Calculations on gallium-site lead (PbGa) (site 2 of 3) in La-Ir-Pt-Ga compound La2IrPt3Ga4 (C222) (1 in 12) with r²SCAN yield a lattice constant a of 6.085 Å, a lattice constant b of 6.091 Å, a lattice constant c of 10.60 Å, a mean distance from the doped site to its 4 nearest neighbours of 2.741 Å and a change in volume per atom of 1.924 %. With HSE, we obtain for the (010) face of Mo-Ag compound Mo3Ag (Cmmm) (8.7 Å film) a work function of 4.47 eV.